Computed values

[hybrid DFT (HSE06)] LaCoGe3 (space group I4mm): density of states within about 0.4 eV of the Fermi level = 0.278 states/eV per atom
[DFT (r2SCAN)] kesterite copper zinc tin sulfide, Si-for-Zn substitution, 1 of 4 replaced (remark: doubtful): substitution energy = 2.63 eV
[r²SCAN+D3(BJ)] CaZn3Al (space group I4mm), (100) surface, 4.2 Å thick film: work function = 3.53 eV
[TM] VNiGa (space group I4mm): density of states within about 0.2 eV of the Fermi level = 0.699 states/eV per atom, mean Fermi velocity = 2.745 10⁵ m/s
[HSEsol] Au2In2SnBi (space group R3m), (11-20) surface, 6.9 Å film: calculated band gap = 0.00 eV
[DFT (r2SCAN)] MoNi2Si3 (space group R3m), Ga substituting for Si (site 2 of 3), 1 in 12: substitution energy = -0.07 eV
[DFT (r2SCAN)] Pd2AsTe (space group P21/c), (010) surface, 12.9 Å film: mean distance to the nearest neighbour = 2.536 Å, distance between the film's outermost nuclei = 12.29 Å, shortest distance between two atoms = 2.417 Å
[DFT (r2SCAN)] BaAl2Sn2 (space group P4/nmm), neutral Al-on-Sn antisite (4-fold site), 30-atom cell: density of states within about 0.4 eV of the Fermi level = 0.337 states/eV per atom
[DFT (r2SCAN)] MgRuRhSi (space group F-43m): density of states within about 0.4 eV of the Fermi level = 0.329 states/eV per atom
[DFT (PBEsol)] TiAl12 (space group Im-3), (001) surface, 7.6 Å thick film: work function = 4.19 eV
[DFT (LDA)] PbN3Br (space group P2_1/m): hole mass (harmonic mean over directions) = 1.379 m_e
[r²SCAN+D3(BJ)] BaTiS4 (space group C2/c): energy of formation = -1.60 eV per atom
[PET-OMat-S (machine-learned potential)] CrCoNi2 (space group P4/mmm): volume = 10.9 Å³ per atom
[vdW-DF2] MgHgS2 (space group Pna2_1), (100) surface, 14.2 Å thick film: ionization potential = 6.17 eV
[SevenNet-l3i5 (machine-learned potential)] CoCuSnBi (space group P3m1), (11-20) surface, 6.1 Å thick film: surface energy = 0.84 J/m²
[hybrid DFT (HSE06)] BaSrAg2Sb2 (space group P-3m1), As-for-Sb substitution, 1 of 8 replaced (remark: doubtful: it includes the strain energy of another functional's geometry): substitution energy = 0.06 eV